Simulation summary

When the W-Ir-Rh-Al compound W2IrRh3Al2 (space group Cmcm, No. 63) is calculated with DFT (PBEsol), the longitudinal wave velocity of the polycrystalline aggregate is 5.919 km s⁻¹, the polycrystalline transverse sound velocity is 3.391 km s⁻¹ and the ΘD (elastic) is 467.3 K.

When cobalt germanide (Co5Ge) (space group P-3m1, No. 164) (pressurized to 2.5 GPa) is calculated with r2SCAN meta-GGA, the volume per atom is 11.2 Å³ per atom.